Sc4HfN4 [R-3m], (10-11) surface, 8.2 Å film
functional: DFT (PBEsol)
density of electronic states g(E) within roughly 0.2 eV on either side of the Fermi level: 0.450 states/eV per atom

Pt3 S4 Se4 Ta1 [#156], substitutional Te impurity at the S site (site 4 of 4), 1 out of 12
functional: r2SCAN+D3(BJ)
density of electronic states g(E) within roughly 0.4 eV on either side of the Fermi level: 0.212 states/eV per atom

Al5 Cu1 Ti6 [#65], substitutional Nb impurity at the Ti site (next to 6 Al, 2 Cu and 4 Ti), 1 out of 18
functional: DFT (r2SCAN)
density of electronic states g(E) within roughly 0.4 eV on either side of the Fermi level: 0.821 states/eV per atom

C2 Mo1 Nb2 Ta1 [#156], substitutional Sn impurity at the Ta site, 1 out of 4
functional: r2SCAN+rVV10
substitution energy E_sub: 3.07 eV

Co2 Fe1 Mn1 Ni4 [#12], substitutional Ti impurity at the Mn site, 1 out of 4
functional: DFT (r2SCAN)
remark: doubtful
density of electronic states g(E) within roughly 0.4 eV on either side of the Fermi level: 0.670 states/eV per atom
DOS spin polarization near E_F: -48.09 %
total spin magnetic moment of the cell: 43.55 Bohr magnetons
largest atomic spin magnetic moment: 3.425 Bohr magnetons

Ag5 Al3, slab cut parallel to the (100) plane, approximately 9 Å in thickness, {103}-oriented in the parent tetragonal frame, copper in place of the outermost silver
functional: DFT (PBEsol)
mean nearest-neighbour distance: 2.603 Å
vertical distance between the top and bottom atoms: 7.903 Å
substituent–host NN distance in the slab: 2.455 Å

Ag2 Cl6 Zr1 [#148]
functional: DFT (PBEsol)
frequency of the lowest Γ-point optical mode (negative values denote imaginary frequencies): 35.27 cm^-1
ε_∞ (isotropic average): 4.428
directionally averaged long-wavelength refractive index: 2.104
optical anisotropy Δn (n_e − n_o): 0.083

In4Ga4SeSTe6 [Pm]
functional: DFT (r2SCAN)
remark: doubtful: it includes the strain energy of another functional's geometry
formation energy referenced to the R3m phases of In2Ga2SeTe3 and In2Ga2STe3: 0.608 meV atom⁻¹